DFT results

Crystal  Symmetry  Functional  Calculated E$_{gap}$ [eV]
Rb2SiOS2  C2/m  HSEsol  4.46
PaBO4  I41/a  HSE06  3.90